Calculated properties

N₂VW (space group Amm2), uniaxial ε_[001] = +3%, ε⊥ = 0 by GGA-PBEsol → mean distance to the nearest neighbour 2.123 Å, shortest distance from N to its first shell of neighbours 2.114 Å, longest distance from N to its first shell of neighbours 2.172 Å
ordered Sn₀.₅Ge₀.₅Te₂, atomically thin sheet by GGA-PBE → mean distance to the nearest neighbour 2.866 Å, height between the outermost atoms 3.578 Å, lattice constant a 3.955 Å, lattice constant b 6.960 Å, mean distance from the Te site to its 3 nearest neighbours 2.898 Å
HfN₃Zr₂ (space group I4/mmm), in the HfTi₂N₃ lattice by GGA-PBE → mean distance to the nearest neighbour 2.176 Å, mean distance from the Zr site to its 6 nearest neighbours 2.194 Å
MnSe, atomically thin sheet, in the FeSe lattice by GGA-PBE → mean distance to the nearest neighbour 2.387 Å, height between the outermost atoms 3.042 Å, mean distance from the Mn site to its 8 nearest neighbours 2.494 Å